First-principles data

formula & space group & method & electron m* at 2° relative to the a axis [m₀] & effective electron mass in the b direction [m₀] & electron effective mass at 2° from the normal to the ab plane [m₀] \\
\hline
Na2 Se4 Ti1 U1 & P2/m & DFT-r2SCAN & 1.2 & 1.3 & 5.6 \\